Simulation summary

compound & case & functional & remark & ΔE$_{seg}$ (bulk Ru substitutional reference, negative = exothermic segregation) [eV] \\
\hline
Cl atom at the [1$\bar{1}$00]-axis symmetric tilt grain boundary on the (11$\bar{2}$2) plane of hcp Ru & solute on the Ru site 0.9 Å away from the interface plane, boundary area of 0.95 nm² per solute atom & r²SCAN & this method missed its lab check & -0.90 \\